First-principles data

formula	system	theory	remark	Cartesian interatomic force constant along the bond [eV/Å²]
bare Ir(111)	band of the symmetric C-H stretch of CH2 bonded to C and Zn (one mode per cell) at the reacting site after the step ZnEt2 → ZnEt* + Et*, 1.0 nm² cell	r2SCAN+rVV10	noisy force constants; the product may have lower forms	29.6